DFT results

Task: estimate the r²SCAN+rVV10 result for a surface Al atom (bonded to 5 O; 1.5 Å below the adsorbate-free surface's top heavy atom) beside reacted CF2 (split into CF (on Al and O) and F (on Al)) on bare α-Al2O3 (0001) substrate (adsorbate coverage of 0.73 per nm²) (remark: other products may be lower).
Answer: shortest bond length Al-O 1.78 Å and longest bond length Al-O 1.90 Å